Q: What does r2SCAN+rVV10 give for iPrOH adsorbed on amorphous HfO2 with 6.7 F per nm² (coverage 0.84 per nm², intact) (remark: one small patch, and a learned potential made the glass; the surface is metastable, as it has a lower form; a bond of the surface opens)?
A: The E_def,surf is 0.35 eV, the ΔE_def of the adsorbate is 0.08 eV, the interaction energy of the strained adsorbate and surface in the distortion/interaction analysis is -2.09 eV and the nonlocal correlation contribution to the adsorption energy (dispersion) is -0.25 eV.

Task: estimate the r2SCAN+rVV10 result for HNMe2 adsorbed on bare zinc-blende ZnS(110) (molecular adsorbate, areal density 0.82 nm⁻²).
Answer: E_def,surf 0.30 eV, ΔE_def of the adsorbate 0.03 eV, interaction energy of the strained adsorbate and surface in the distortion/interaction analysis -1.81 eV and nonlocal correlation contribution to the adsorption energy (dispersion) -0.26 eV

Task: estimate the r2SCAN+rVV10 result for SiH3(NMe2) adsorbed on bare tetragonal W2N(001), of the β-Mo2N type (molecular adsorbate, areal density 0.68 nm⁻²) (remark: partly dissociated, with a bond stretched by over 18%; the surface is metastable, as it has a lower form; at best metastable, as a reacted form is lower in r2SCAN+rVV10).
Answer: E_def,surf 0.44 eV, ΔE_def of the adsorbate 3.75 eV, interaction energy of the strained adsorbate and surface in the distortion/interaction analysis -7.01 eV and nonlocal correlation contribution to the adsorption energy (dispersion) -0.60 eV

Task: estimate the r2SCAN+rVV10 result for HBr adsorbed on AlN(10-10), with one F on each top Al and one H on each top N (coverage 1.08 per nm², intact).
Answer: E_def,surf 0.02 eV, ΔE_def of the adsorbate 0.00 eV, interaction energy of the strained adsorbate and surface in the distortion/interaction analysis -0.46 eV, nonlocal correlation contribution to the adsorption energy (dispersion) -0.15 eV, adsorption-induced change in zero-point energy 0.04 eV and top harmonic vibrational wavenumber of the adsorbate 2578 1/cm

Q: What does r2SCAN+rVV10 give for Zr(NEtMe)4 adsorbed on Ge(100)-(2×1), with one OH and one H on each dimer, and every OH on the same side of the row (coverage 0.39 per nm², intact) (remark: at best metastable, as a reacted form is lower in r2SCAN+rVV10)?
A: The E_def,surf is 0.18 eV, the ΔE_def of the adsorbate is 0.63 eV, the interaction energy of the strained adsorbate and surface in the distortion/interaction analysis is -2.12 eV and the nonlocal correlation contribution to the adsorption energy (dispersion) is -0.76 eV.

Q: What does r2SCAN+rVV10 give for N2 adsorbed on a bare MgO(100) slab (molecular adsorbate, areal density 0.71 nm⁻²)?
A: The E_def,surf is 0.01 eV, the ΔE_def of the adsorbate is 0.00 eV, the interaction energy of the strained adsorbate and surface in the distortion/interaction analysis is -0.21 eV, the nonlocal correlation contribution to the adsorption energy (dispersion) is -0.09 eV, the adsorption-induced change in zero-point energy is 0.03 eV and the top harmonic vibrational wavenumber of the adsorbate is 2420 1/cm.

Task: estimate the r2SCAN+rVV10 result for MoF6 adsorbed on the clean Ta(110) surface (molecular adsorbate, areal density 0.81 nm⁻²) (remark: partly dissociated, with a bond stretched by over 18%; at best metastable, as a reacted form is lower in r2SCAN+rVV10).
Answer: E_def,surf 0.38 eV, ΔE_def of the adsorbate 3.78 eV, interaction energy of the strained adsorbate and surface in the distortion/interaction analysis -8.44 eV and nonlocal correlation contribution to the adsorption energy (dispersion) -0.38 eV

Task: estimate the r2SCAN+rVV10 result for clean monoclinic ZrO2(-111) substrate after SiH3 adsorption (molecular adsorbate, areal density 0.75 nm⁻²).
Answer: E_def,surf 1.26 eV, ΔE_def of the adsorbate 0.02 eV, interaction energy of the strained adsorbate and surface in the distortion/interaction analysis -3.03 eV, nonlocal correlation contribution to the adsorption energy (dispersion) -0.20 eV, adsorption-induced change in zero-point energy 0.15 eV and top harmonic vibrational wavenumber of the adsorbate 2214 1/cm

Task: estimate the r2SCAN+rVV10 result for aniline adsorbed on diamond(111), with one H on each top C atom (molecular adsorbate, areal density 1.14 nm⁻²).
Answer: E_def,surf 0.00 eV, ΔE_def of the adsorbate 0.00 eV, interaction energy of the strained adsorbate and surface in the distortion/interaction analysis -0.54 eV and nonlocal correlation contribution to the adsorption energy (dispersion) -0.40 eV

Q: What does r2SCAN+rVV10 give for MoF6 on bare h-La2O3(0001) (molecular adsorbate, areal density 0.83 nm⁻²) (remark: partly dissociated, with a bond stretched by over 18%; at best metastable, as a reacted form is lower in r2SCAN+rVV10; a bond of the surface opens)?
A: The E_def,surf is 4.02 eV, the ΔE_def of the adsorbate is 4.68 eV, the interaction energy of the strained adsorbate and surface in the distortion/interaction analysis is -11.75 eV and the nonlocal correlation contribution to the adsorption energy (dispersion) is -0.40 eV.

Task: estimate the r2SCAN+rVV10 result for AsH3 on the chlorinated rutile TiO2(110) surface carrying 2.6 terminal and 2.6 bridging Cl atoms per nm² (molecular adsorbate, areal density 0.87 nm⁻²).
Answer: E_def,surf 0.16 eV, ΔE_def of the adsorbate 0.07 eV, interaction energy of the strained adsorbate and surface in the distortion/interaction analysis -1.05 eV, nonlocal correlation contribution to the adsorption energy (dispersion) -0.28 eV, adsorption-induced change in zero-point energy 0.07 eV and top harmonic vibrational wavenumber of the adsorbate 2293 1/cm

Task: estimate the r2SCAN+rVV10 result for EtOH adsorbed on InP(100)-(2×2), ending in P dimers with one H each (molecular adsorbate, areal density 0.72 nm⁻²).
Answer: E_def,surf 0.04 eV, ΔE_def of the adsorbate 0.01 eV, interaction energy of the strained adsorbate and surface in the distortion/interaction analysis -0.63 eV and nonlocal correlation contribution to the adsorption energy (dispersion) -0.22 eV

Q: What does r2SCAN+rVV10 give for aniline adsorbed on a free monolayer of MoSe2 (coverage 0.66 per nm², intact)?
A: The E_def,surf is 0.00 eV, the ΔE_def of the adsorbate is 0.00 eV, the interaction energy of the strained adsorbate and surface in the distortion/interaction analysis is -0.63 eV and the nonlocal correlation contribution to the adsorption energy (dispersion) is -0.40 eV.

Task: estimate the r2SCAN+rVV10 result for AlMe2(OiPr) adsorbed on bare β-Si3N4(0001) (molecular adsorbate, areal density 0.67 nm⁻²) (remark: the surface is metastable, as it has a lower form; at best metastable, as a reacted form is lower in r2SCAN+rVV10).
Answer: E_def,surf 1.10 eV, ΔE_def of the adsorbate 4.25 eV, interaction energy of the strained adsorbate and surface in the distortion/interaction analysis -10.75 eV and nonlocal correlation contribution to the adsorption energy (dispersion) -0.56 eV

Q: What does r2SCAN+rVV10 give for GaMe3 adsorbed on bare NiO(100) (coverage 0.73 per nm², intact) (remark: no Hubbard U)?
A: The E_def,surf is 0.16 eV, the ΔE_def of the adsorbate is 0.52 eV, the interaction energy of the strained adsorbate and surface in the distortion/interaction analysis is -2.32 eV and the nonlocal correlation contribution to the adsorption energy (dispersion) is -0.52 eV.

Task: estimate the r2SCAN+rVV10 result for acetylacetone (enol) adsorbed on bare Si(111), with adatoms and rest atoms (2×2) (molecular adsorbate, areal density 0.65 nm⁻²) (remark: at best metastable, as a reacted form is lower in r2SCAN+rVV10).
Answer: E_def,surf 0.49 eV, ΔE_def of the adsorbate 2.63 eV, interaction energy of the strained adsorbate and surface in the distortion/interaction analysis -5.08 eV and nonlocal correlation contribution to the adsorption energy (dispersion) -0.42 eV

Task: estimate the r2SCAN+rVV10 result for Mo(CO)6 adsorbed on α-cristobalite SiO2(101) with 4.9 F per nm² (coverage 0.61 per nm², intact).
Answer: E_def,surf 0.01 eV, ΔE_def of the adsorbate 0.01 eV, interaction energy of the strained adsorbate and surface in the distortion/interaction analysis -0.55 eV and nonlocal correlation contribution to the adsorption energy (dispersion) -0.35 eV

Q: What does r2SCAN+rVV10 give for GaEt3 adsorbed on fluorinated bixbyite In2O3(111), with 3.4 bridging F per nm² (coverage 0.56 per nm², intact) (remark: at best metastable, as a reacted form is lower in r2SCAN+rVV10)?
A: The E_def,surf is 0.23 eV, the ΔE_def of the adsorbate is 0.78 eV, the interaction energy of the strained adsorbate and surface in the distortion/interaction analysis is -2.44 eV and the nonlocal correlation contribution to the adsorption energy (dispersion) is -0.63 eV.

Task: estimate the r2SCAN+rVV10 result for dicobalt hexacarbonyl tert-butylacetylene adsorbed on bare TiN(111), ending in Ti (molecular adsorbate, areal density 0.68 nm⁻²) (remark: partly dissociated, with a bond stretched by over 18%; may include a change of the slab's magnetic state; the slab's magnetism is unchecked; the slab's magnetism is probably much exaggerated; at best metastable, as a reacted form is lower in r2SCAN+rVV10).
Answer: E_def,surf 1.11 eV, ΔE_def of the adsorbate 14.56 eV, interaction energy of the strained adsorbate and surface in the distortion/interaction analysis -28.93 eV and nonlocal correlation contribution to the adsorption energy (dispersion) -1.42 eV

Q: What does r2SCAN+rVV10 give for octafluorocyclobutane adsorbed on θ-TaN(0001), with a full layer of NH in the places of the next N (coverage 1.12 per nm², intact) (remark: an idealized termination)?
A: The E_def,surf is 0.00 eV, the ΔE_def of the adsorbate is 0.01 eV, the interaction energy of the strained adsorbate and surface in the distortion/interaction analysis is -0.39 eV and the nonlocal correlation contribution to the adsorption energy (dispersion) is -0.32 eV.

Q: What does r2SCAN+rVV10 give for WCl5 adsorbate on a substrate-free WSe2 monolayer (molecular adsorbate, areal density 0.66 nm⁻²) (remark: the gap nearly closes, so it's sensitive to the cell and method)?
A: The E_def,surf is 0.00 eV, the ΔE_def of the adsorbate is 0.00 eV, the interaction energy of the strained adsorbate and surface in the distortion/interaction analysis is -0.49 eV, the nonlocal correlation contribution to the adsorption energy (dispersion) is -0.36 eV, the adsorption-induced change in zero-point energy is 0.01 eV and the top harmonic vibrational wavenumber of the adsorbate is 419 1/cm.

Task: estimate the r2SCAN+rVV10 result for trimethylchlorosilane adsorbed on clean ZrN(100) (molecular adsorbate, areal density 0.73 nm⁻²) (remark: the program warned about an electronic state; at best metastable, as a reacted form is lower in r2SCAN+rVV10).
Answer: E_def,surf 0.02 eV, ΔE_def of the adsorbate 0.09 eV, interaction energy of the strained adsorbate and surface in the distortion/interaction analysis -0.95 eV and nonlocal correlation contribution to the adsorption energy (dispersion) -0.44 eV

Q: What does r2SCAN+rVV10 give for HNMe2 adsorbed on bare 4H-SiC(11-20) (molecular adsorbate, areal density 0.93 nm⁻²)?
A: The E_def,surf is 0.30 eV, the ΔE_def of the adsorbate is 0.09 eV, the interaction energy of the strained adsorbate and surface in the distortion/interaction analysis is -2.76 eV and the nonlocal correlation contribution to the adsorption energy (dispersion) is -0.32 eV.

Q: What does r2SCAN+rVV10 give for CF2 adsorbed on a bare GaP(110) slab (molecular adsorbate, areal density 0.80 nm⁻²) (remark: a bond of the surface opens)?
A: The E_def,surf is 1.45 eV, the ΔE_def of the adsorbate is 0.25 eV, the interaction energy of the strained adsorbate and surface in the distortion/interaction analysis is -3.10 eV, the nonlocal correlation contribution to the adsorption energy (dispersion) is -0.17 eV, the adsorption-induced change in zero-point energy is 0.08 eV and the top harmonic vibrational wavenumber of the adsorbate is 1048 1/cm.

Q: What does r2SCAN+rVV10 give for RuCp2 adsorbed on chlorinated α-Al2O3(0001), with 5.1 terminal Cl and 5.1 bridging OH per nm² (molecular adsorbate, areal density 0.73 nm⁻²)?
A: The E_def,surf is 0.00 eV, the ΔE_def of the adsorbate is 0.00 eV, the interaction energy of the strained adsorbate and surface in the distortion/interaction analysis is -0.33 eV and the nonlocal correlation contribution to the adsorption energy (dispersion) is -0.28 eV.

Task: estimate the r2SCAN+rVV10 result for N2H4 adsorbed on the clean Cu(100) surface (molecular adsorbate, areal density 0.99 nm⁻²).
Answer: E_def,surf 0.11 eV, ΔE_def of the adsorbate 0.11 eV, interaction energy of the strained adsorbate and surface in the distortion/interaction analysis -1.45 eV, nonlocal correlation contribution to the adsorption energy (dispersion) -0.26 eV, adsorption-induced change in zero-point energy 0.07 eV and top harmonic vibrational wavenumber of the adsorbate 3466 1/cm

Task: estimate the r2SCAN+rVV10 result for RuCp2 adsorbed on GaN(0001), with three F for every four top Ga atoms (coverage 0.95 per nm², intact) (remark: the slab has an unscreened polarization field; a bond of the surface opens).
Answer: E_def,surf 1.73 eV, ΔE_def of the adsorbate 1.62 eV, interaction energy of the strained adsorbate and surface in the distortion/interaction analysis -4.94 eV and nonlocal correlation contribution to the adsorption energy (dispersion) -0.54 eV